DFT results

Fe2Co2Ni5Au3 (space group Cm, No. 8) / MACE-MPA-0 (machine-learned potential) / formation energy: 0.09 eV per atom
VPt2S4Te2 (space group P-1, No. 2), neutral Te antisite on the vanadium site, 36 atoms per supercell / vdW-DF / density of states within about 0.4 eV of the Fermi level: 0.295 states/eV per atom / spin polarisation near the Fermi level: 50.08 % / net spin moment of the cell: 4.777 μB / largest spin moment on one atom: 1.824 μB
La3Tl4Sn2 (space group C2/m, No. 12) / r²SCAN / formation energy: -0.59 eV per atom
Rh2Al5 (space group P63/mmc, No. 194), substitutional Pt impurity at the Rh site (9-fold site), substitution level 1/8 / r²SCAN / lattice constant a: 7.934 Å / lattice constant c: 7.817 Å / mean distance from the doped site to its 9 nearest neighbours: 2.550 Å / change in volume per atom: 0.659 %
(10-10)-oriented ZrTaAlC surface (space group P63mc, No. 186), 10.9 Å thick / PBEsol / density of states within about 0.2 eV of the Fermi level: 0.602 states/eV per atom
Mn3N2 (space group I4/mmm), Se substituting for N, 1 in 16 / AM05 / density of states within about 0.4 eV of the Fermi level: 0.687 states/eV per atom / spin polarisation near the Fermi level: -4.07 % / net spin moment of the cell: 2.528 μB / largest spin moment on one atom: 2.971 μB
Hf5NbFe4 (space group P4/mmm, No. 123) / PET-OMat-S (machine-learned potential) / elastic constant C44: 63.44 GPa / Poisson's ratio (Hill average): 0.305 / longitudinal speed of sound in a polycrystal: 4.520 km/s / transverse speed of sound in a polycrystal: 2.393 km/s / elastic Debye temperature: 313.7 K
(10-10)-oriented La2Rh3Ge surface (space group P63/mmc, No. 194), 4.9 Å thick / PBEsol / density of states within about 0.2 eV of the Fermi level: 1.034 states/eV per atom
(10-11)-oriented Zr6Mn7 surface (space group R-3m, No. 166), 4.2 Å thick / HISS (remark: doubtful: it includes the strain energy of another functional's geometry) / surface energy: 2.00 J/m²
sodalite-type Cd4Al6O12Te, neutral Al antisite on the Cd site, 46 atoms per supercell / r²SCAN / mean outward shift of the defect site's first shell of neighbours: -0.258 Å / largest shift of a host atom: 0.373 Å
In2BP3 (space group I-4m2), (100) surface, 3.7 Å film / HSE06 / ionization energy: 5.02 eV
Heusler LiNi2Ge / LDA / density of states within about 0.4 eV of the Fermi level: 0.586 states/eV per atom
(100)-oriented CaPdAgSi2 surface (space group I-4m2, No. 119), 10.5 Å thick / HSE06 / work function: 4.10 eV
Ta4CrMn (space group Amm2, No. 38) / mBEEF (remark: doubtful: it includes the strain energy of another functional's geometry) / energy of mixing from Cr5Mn and Ta5Mn in the Cmmm structure: -35.62 meV/atom
BiSbOS2 (space group Cmme, No. 67), substitutional N impurity at the S site (4-fold site), substitution level 1/12 / rVV10 (remark: doubtful) / substitution energy: 3.14 eV
V8Ni (space group I4/mmm, No. 139) / PBEsol / elastic constant C33: 304.9 GPa / elastic constant C44: 48.82 GPa / Poisson's ratio (Hill average): 0.364 / longitudinal speed of sound in a polycrystal: 6.468 km/s / transverse speed of sound in a polycrystal: 2.994 km/s / elastic Debye temperature: 431.4 K
VSCl (space group C2/m, No. 12), 2D sheet, thickness 1 layer / HSE06+D3(BJ) (remark: doubtful: this k-mesh is coarse for a metal) / electron affinity: 4.96 eV
ordered AlP0.125As0.875 (space group R3, No. 146), neutral interstitial P, 64 atoms per supercell / HLE16 / net spin moment of the cell: 1 μB / largest spin moment on one atom: 0.245 μB
Y2Hf2N3 (space group C2/m, No. 12), neutral vacancy on the Y sublattice, 35 atoms per supercell / HSE06 / density of states within about 0.4 eV of the Fermi level: 0.296 states/eV per atom
(010)-oriented NbMo4 surface (space group Fmmm, No. 69), 6.7 Å thick / HISS / density of states within about 0.2 eV of the Fermi level: 0.657 states/eV per atom
Lu2V2SeO7 (space group P1, No. 1), distant pair / r²SCAN (remark: doubtful) / interaction energy of the pair (negative for attraction): -0.653 eV
SbSe (space group C2/m, No. 12), 2D sheet, 3L / rev-vdW-DF2 / work function: 5.10 eV
Sr2MgAu3Al4 (space group P-4m2) / r²SCAN / lattice constant a: 4.441 Å / lattice constant c: 11.05 Å
Cu9Zn2Ge (space group P4/mmm, No. 123), substitutional Cd impurity at the Zn site, substitution level 1/8 / SG4 / density of states within about 0.4 eV of the Fermi level: 0.293 states/eV per atom
ordered In0.125Ga0.25Al0.625As (space group Cm, No. 8), substitutional Zn impurity at the Al site (site 1 of 5), substitution level 1/10 / r²SCAN / substitution energy: 1.28 eV
Ti2Ge (space group P-62m, No. 189) / PBEsol / theoretical band gap: 0.00 eV
InAu7Ge2 (space group I4/mmm, No. 139) / optPBE-vdW / theoretical band gap: 0.00 eV
Ga2AlTe4 (space group I-42m, No. 121) / PET-OMAD-S (machine-learned potential) / shear modulus (Hill average): 9.97 GPa / Young's modulus (Hill average): 26.17 GPa / elastic constant C11: 32.27 GPa / elastic constant C12: 13.63 GPa / elastic constant C13: 21.30 GPa / elastic constant C33: 35.75 GPa
ordered Sn0.5GeSi1.5N4 (space group R-3m, No. 166) / evGW0@r²SCAN / theoretical widest gap near the Fermi level: 3.470 eV / theoretical gap between filled and empty levels: 3.470 eV
Rb2CuTaSe4 (space group Fddd) / r²SCAN / formation energy: -1.14 eV per atom
CuInSe2 (space group I-42m, No. 121) / PBEsol / electron effective mass: 0.22 electron masses; vs experimental value: CuInSe2 (I-42d): electron mass 0.09 m_e (approximate)
Ba4Zn4N (space group I4/mmm, No. 139), substitutional K impurity at the Ba site, substitution level 1/16 / r²SCAN+SOC / density of states within about 0.4 eV of the Fermi level: 0.685 states/eV per atom